Computed values

[GGA-PBEsol] Ni 3-mer on clean Ge(100) reconstructed p(2×2) with buckled dimers, lowest-energy structure found, surface reactions included (remark: the same calculation in r2SCAN+rVV10 missed its lab check; an atom lies within the surface; it reacts with the surface, and a lower structure may well be missing): energy gain per atom on clustering of isolated adatoms (positive if clustering is favourable) = -0.31 eV, formation energy per atom relative to the bulk metal = 0.14 eV
[rev-vdW-DF2//r2SCAN+rVV10] clean (11-20) surface of InN, reaction H2O(g) → OH* + H* (dissociative adsorption; OH goes to the In atom and H to the N atom) at two bonded surface atoms (bare In and bare N), lateral cell area of 1.40 nm² (remark: r2SCAN+rVV10 missed its lab check on barriers; a higher saddle may lie on the way): energy barrier measured from the adsorbed state = 0.92 eV, apparent activation energy (TS relative to the separated reactants) = -0.35 eV, barrier for the reverse reaction = 1.07 eV
[PBEsol ΔSCF on r2SCAN geometries] 4H-silicon carbide, substitutional rhodium impurity at the silicon site (Rh_Si), 4H polytype, charge +1, on the Si site with 4 C at 1.89 to 1.90 Å, atom: Si with 4 C at 1.88 to 1.90 Å, 3.1 Å from the defect (remark: such values missed their lab check; the frozen core may make Si's shifts 10 to 20% too large): Si 2p core-level shift relative to the same site in the perfect crystal = 0.33 eV, Si 2p core-level binding energy shift relative to the average over Si sites in the perfect crystal = 0.35 eV
[transition-state theory on PBEsol] single Ti adatom at a densely packed step edge of Nb(110) (remark: the same calculation in r2SCAN+rVV10 missed its lab check on barriers; functionals disagree on its spin): hop frequency per pathway for crossing the descending step at 25 °C = 7.2e-10 s⁻¹, hop frequency per pathway for crossing the descending step at 100 °C = 1.7e-05 s⁻¹, hop frequency per pathway for crossing the descending step at 250 °C = 1.6 s⁻¹, hop frequency per pathway for crossing the descending step at 400 °C = 940 s⁻¹
[binary-encounter-Bethe (BEB) theory on G0W0 levels//ωB97X-D3(BJ)] gaseous Si(vinyl)2, name: divinylsilicon (remark: not checked against measurements): Maxwellian EII rate coefficient at kT_e = 2 eV = 7.3e-16 m³/s, Maxwellian EII rate coefficient at kT_e = 3 eV = 4.7e-15 m³/s, Maxwellian EII rate coefficient at kT_e = 5 eV = 2.6e-14 m³/s, Maxwellian EII rate coefficient at kT_e = 10 eV = 1.2e-13 m³/s
[r²SCAN] hexagonal La2O3 (P-3m1), Y on La's site next to a vacancy of O, charge -2, on the O site with 6 La at 2.73 Å, atom: O with 1 Y at 2.35 Å and 3 La at 2.36 to 2.50 Å, 2.3 Å from the defect (remark: leaves out electrons in basins with no nucleus): ground-state q_Bader(O) = -1.41 e, O Bader charge variation ΔQ with respect to the perfect lattice = -0.05 e
[harmonic transition-state theory on optB88-vdW//rev-vdW-DF2] elementary step Cu(acac)2* → Cu(acac)* + acac* on Al-terminated θ-CuAl2(001) with 5.5 C2H5 nm⁻² preadsorbed, 1.83 nm² cell, acac: acetylacetonate (remark: the same calculation in rev-vdW-DF2 missed its lab check on clean surfaces' barriers; the surface itself rearranges; the layer rearranges into a higher form than its reference, and a lower one may exist; any barrier to entering the layer is left out; may be too fast, as any rise to the separated fragments isn't counted): common logarithm of the reaction probability per surface collision from the gas phase at 300 °C, layer blocking not included = -0.2
[r2SCAN+rVV10] amorphous SiO2 with 4.1 OH per nm², C atom (in C2H7O2Si; bonded to 3 H and O) of the adsorbed product of the step O-SiMe(OMe)2* + H2O → O-SiMe(OH)(OMe)* + MeOH (earlier: SiMe(OMe)3 binds at O-H and loses OMe as MeOH), coverage 0.69 per nm² (remark: one small patch, and a learned potential made the glass; the surface is metastable, as it has a lower form; the product may have lower forms): length of the C–H bond = 1.09 Å, length of the C–O bond = 1.43 Å, vertical distance above the highest heavy atom of the adsorbate-free surface = -0.4 Å
[HSE] gallium phosphide, zinc–zinc defect pair (Zn_Ga–Zn_Ga), charge -1, spin 1/2, about C2v symmetry, nucleus: Zn with 4 P at 2.35 to 2.39 Å, part of the defect, 2.39 Å from the atom with the most spin, mean of 2 alike (remark: probably depends on the cell's size): CQ(⁶⁷Zn) = 11.1 MHz, quadrupolar asymmetry parameter ηQ = 0.50, N↑ − N↓ in the atom's Voronoi cell = 0.034 electrons, site-projected net spin of s character (PAW sphere) = -0.003 electrons, l = 1 component of the spin population in the atom's PAW sphere = 0.015 electrons, atomic d spin population ρd (PAW sphere) = 0.011 electrons
[rev-vdW-DF2] the reaction Co(CO)3(NO)* → Co(CO)3* + NO* on Si-terminated CoSi2(111) precovered with 5.4 CH3 per nm², 1.12 nm² cell (remark: this method missed its lab check on clean surfaces' barriers; the surface itself rearranges): energy barrier for the surface reaction from the adsorbed initial state = 0.39 eV
[r²SCAN] H_i in a-In-Ge-O (In:Ge = 5:1), 155-atom model no. 3, EF = E_CBM, chemical potential from ½H2 (remark: a learned potential made the glass; not checked against measurements): site-minimum formation energy, charge +1 = -1.36 eV, energy of formation at the most favourable site (charge -1, only the hydride included at -1) = 1.22 eV, formation energy of a hydroxyl with two nearby trapped electrons at the most stable site in charge state -1 = 0.36 eV
[harmonic transition-state theory on RPBE//rev-vdW-DF2] reaction SiI* + H* → HI* + Si* on Si/Ti-terminated Ti5Si3(0001) (remark: the program warned about an electronic state; a much lower path may exist; the path's real top is probably higher; only an estimate, as no saddle converged): log10 of the site-normalized forward rate constant in s⁻¹ at unit coverages, 200 °C = -12.0, log10 of the site-normalized forward rate constant in s⁻¹ at unit coverages, 300 °C = -7.4, log10 of the site-normalized forward rate constant in s⁻¹ at unit coverages, 400 °C = -4.2, log10 of the reverse rate coefficient in s⁻¹ per surface site at 300 °C, for unit coverages of the reacting species = 10.5